Q: What does HSE give for a Cl dopant on a C site neighboring H in an interstitial position in 4H-CSi (lowest formation energy configuration for each q) (remark: not checked against measurements)?
A: The change in formation energy at a hydrostatic volume change of -1.5% (charge 0) is 328 meV, the change in formation energy at a hydrostatic volume change of +1.5% (charge 0) is -324 meV, the change in formation energy at -2% biaxial strain in the (001) plane (charge 0) is 787 meV, the change in formation energy at +2% biaxial strain in the (001) plane (charge 0) is -845 meV, the change in formation energy at -1% strain under uniaxial stress along [100] in the most favourable orientation (charge 0) is 126 meV and the change in formation energy at +1% strain under uniaxial stress along [100] in the most favourable orientation (charge 0) is -185 meV.